Computed values

| Formula | Symmetry | System | Method | Remark | Result |
|---|---|---|---|---|---|
| zinc-blende GaAs | F-43m | Cu on Ga's site next to Te on As's site, charge -1, atom: Cu with 3 As at 2.34 Å and 1 Te at 2.56 Å, part of the defect | PBEsol ΔSCF on r²SCAN geometries | such values missed their lab check, which had only other elements; one k-point can split like atoms by about 0.3 eV | core-level Cu 2p binding-energy shift (relative to Cu on Ga's site at charge -2) 0.35 eV |
| monoclinic hafnium dioxide | - | N_O-Cu_i, charge +2, on the O site with 3 Hf at 2.04 to 2.14 Å, atom: Cu with 1 N at 1.84 Å, 3 O at 1.84 to 1.89 Å and 2 Hf at 2.56 Å, part of the defect | HSE06 ΔSCF on r²SCAN geometries | such values missed their lab check, which had only other elements | core-level Cu 2p binding-energy shift (relative to Cu on Hf's site at charge -3) 6.39 eV |